First-principles data

With HSE06-D3(BJ)//r²SCAN+rVV10, we obtain for the reaction SiH4(g) → SiH3* + H* (dissociative adsorption) at two neighbouring rebonded atoms at a step's foot (bare Si and bare Si) on otherwise H-covered Si(001)-2×1 with rebonded SB steps (4.73 nm² cell) (remark: not checked against measurements) a precursor-state adsorption energy before reaction (negative = bound) of -0.31 eV and a product energy referenced to the separated reactants of -2.62 eV.